α-alumina (No. 167), vanadium at the Al position, charge -1, spin 3/2, about C3 symmetry, nucleus: Al with 6 O at 1.80 to 2.00 Å, 3.23 Å from the atom with the most spin, mean of 3 alike by HSE06 hybrid DFT -> quadrupole coupling eQVzz/h of ²⁷Al -4.42 MHz, field-gradient asymmetry η 0.63, net spin on the atom (in its Voronoi cell) 0.003 electrons, net s spin on the atom (in its PAW sphere) 0.001 electrons, net p spin on the atom (in its PAW sphere) 0.001 electrons, net d spin on the atom (in its PAW sphere) 0.001 electrons
GaAl3P4 (No. 215), interstitial Mo, chemically ordered alloy, growth conditions giving the lowest formation energy, Δμ(Mo) = -0.47 eV with respect to elemental Mo by r2SCAN with HSE06 band edges (remark: a lower state may be missing; an unsure finite-size correction; not checked against measurements) -> formation energy with Fermi level at valence band top (charge +3) 1.67 eV